Computed values

According to PBEsol, randomly placed Cl atoms on Rh sites in RhAl [Pm-3m] (2.8 per 100 lattice sites, or 6% of the Rh sites) (remark: many defects may have changed form on relaxing) has a shortest distance from Cl to the nearest Cl of 2.70 Å, a shortest distance from Cl to the nearest Rh of 2.43 Å, a shortest distance from Cl to the nearest Al of 2.29 Å, a shortest distance from Rh to the nearest Rh of 2.89 Å, a shortest distance from Rh to the nearest Al of 2.42 Å and a shortest distance from Al to the nearest Al of 2.75 Å.